Simulation summary

We ran r2SCAN+rVV10 on the band of the N-C stretch of CH3 bonded to N (mixed with the N-C stretch of CH2 bonded to C and N; the higher in wavenumber of 2 such; one mode per cell) at the reacting site before the step (O)2Hf(NEtMe)2* + H2O → (O)2Hf(NEtMe)(OH)* + HNEtMe (earlier: Hf(NEtMe)4 binds at O-H and loses NEtMe as HNEtMe, then the grafted group loses NEtMe as HNEtMe to another O-H) on amorphous SiO2 with 4.1 OH per nm² (1.5 nm² cell) (remark: such values missed their lab check in r2SCAN+rVV10; one small patch, and a learned potential made the glass) and found that its harmonic vibrational frequency is 1156 cm-1.